(10$\bar{1}$0)-oriented CoNi$_3$Pt$_2$ surface (space group #164), film thickness 4.6 Å
functional: DFT-r2SCAN
magnetic moment per atom: 0.93 μ_B/atom

(100)-oriented Co$_3$Ni$_2$O$_8$ surface (space group #12), film thickness 13.3 Å
functional: DFT-r2SCAN
magnetic moment per atom: 0.39 μ_B/atom